Simulation summary

[r2SCAN] Hf2PdP2 in P63/mmc: L* (CIELAB colour) = 76, CIELAB red-green coordinate a* = 0.00, CIELAB b* = 1, chroma C* = 1
[r2SCAN] Ca-Pt-Al compound CaPtAl3 in Pnma: L* (CIELAB colour) = 77, CIELAB red-green coordinate a* = 0.00, CIELAB b* = 4, chroma C* = 4
[r2SCAN] niobium ruthenium silicide (Nb2RuSi2) in C2/m: L* (CIELAB colour) = 80, CIELAB red-green coordinate a* = -1, CIELAB b* = 2, chroma C* = 2
[r2SCAN] CaBi2TeO8 in Cmmm: L* (CIELAB colour) = 47, CIELAB red-green coordinate a* = 2, CIELAB b* = -9, chroma C* = 9